CsMg4PAs2 (P4/mmm), under biaxial strain of -1% in the (100) plane by MACE-MPA-0 (machine-learned potential) => min. optical phonon freq. at Γ (imag. as negative) 33.44 cm⁻¹
CaAl2Se4 (I422) by DFT-LDA => min. optical phonon freq. at Γ (imag. as negative) 63.96 cm⁻¹
Y2Ir2In intermetallic (Immm), under biaxial strain of -3% in the (100) plane by hybrid DFT (HSE06) => min. optical phonon freq. at Γ (imag. as negative) 70.73 cm⁻¹
RhGeO4 (Cmmm), +1% uniaxial strain along [010] by DFT-LDA => min. optical phonon freq. at Γ (imag. as negative) 102.3 cm⁻¹
BSi2As (I-42d), -0.75% biaxial strain in the (001) plane by hybrid DFT (HSE06) => min. optical phonon freq. at Γ (imag. as negative) 156.8 cm⁻¹
Mg2NiAg (P4/mmm) by DFT (PBEsol) => min. optical phonon freq. at Γ (imag. as negative) 111.8 cm⁻¹
Zr2PtNiGe2 (R3m) by DFT (r2SCAN) => min. optical phonon freq. at Γ (imag. as negative) 103.0 cm⁻¹
In3Ga5P2As6 (R3m), +1.2% [1-100]/[0001] shear strain by DFT (PBEsol) => min. optical phonon freq. at Γ (imag. as negative) 25.61 cm⁻¹